According to HSE06, Rb2Mg2AsP [Amm2] has a calculated band gap of 1.73 eV.

According to PBE, rhombohedral sodium manganese chloride Na2Mn3Cl8 [No. 166] has a magnetic moment of 0.00 μB/atom.

At the r2SCAN+rVV10 level, monoclinic thallium silver telluride TlAg3Te2 [No. 12] shows a magnetic moment of 0.00 μB/atom.

According to r2SCAN, Ru2B [P63/mmc] has a formation energy of -0.18 eV/atom.

According to r2SCAN+rVV10, Rb2NaGdCl6 [P4/mnc] has a calculated least direct gap of 4.45 eV.

According to HSE06, triclinic ordered MoNI0.5Cl2.5 [No. 2] has a calculated band gap of 1.72 eV.

At the r2SCAN+U level, tetragonal potassium calcium cobalt fluoride K2CaCoF6 [No. 123] shows a formation energy of -3.19 eV/atom.

According to r2SCAN+rVV10, rhombohedral indium tin telluride InSnTe [No. 166] has a volume of 35.5 Å³/atom.